Calculated properties

r2SCAN run on Cu3AuLi6 (C2, no. 5) finished: mean distance between the lithium site and the 12 closest atoms = 2.690 angstrom